DFT results

fluoroperovskite cesium calcium fluoride; r²SCAN; net magnetization: 0.00 μB/atom
Rb2ThO3 (space group C2/m), temperature: 300; Boltzmann equation in PET-OMat, on a structure that the potential relaxed and DFT didn't; orientationally averaged κph at T = 300 K from the BTE with MLIP force constants: 1.51 W m⁻¹ K⁻¹; MLIP-BTE lattice thermal conductivity κL in the best-conducting direction at 300 K: 1.95 W m⁻¹ K⁻¹; κL along the lowest-κ direction at 300 K (MLIP, BTE): 1.18 W m⁻¹ K⁻¹; ratio of maximum to minimum directional lattice thermal conductivity at 300 K from the Boltzmann transport equation with a machine learning interatomic potential: 1.65; mean lattice contribution to the thermal conductivity at 300 K with all elements monoisotopic (Boltzmann equation, machine-learnt potential): 1.52 W m⁻¹ K⁻¹; MLIP-predicted mean relative line width of the phonon modes at 300 K from the Peierls-Boltzmann equation: 3.9 %
YSn2TaO6 (space group Fm-3m); r²SCAN; electron effective mass for density of states calculations: 0.62 m0; electron effective mass in the lightest direction: 0.29 m0; electron effective mass in the heaviest direction: 0.29 m0; CB to CB+1 separation ΔE at the CBM k-point: 1.76 eV; hole density-of-states effective mass: 1.18 m0; effective hole mass mh* along the direction of smallest mass: 0.49 m0
orthorhombic Pb6CdTeO10 (space group C2221, orthorhombic); r²SCAN; calculated minimum direct energy gap: 2.67 eV